TASK gives the oxygen vacancy with an added hydrogen atom near the interface of amorphous SiO₂ deposited on β-Ga₂O₃(2̄01) (β-Ga₂O₃, d = 1.0 Å from interface 1) (remark: one site in one model; a metastable level in HSE06; the passivant doesn't stay bonded at the defect; an unsure charge correction; its depth differs with its charge; the same calculation in HSE06 missed its lab check) an ε(+3/+2) above the β-Ga₂O₃ valence band maximum of 4.07 eV.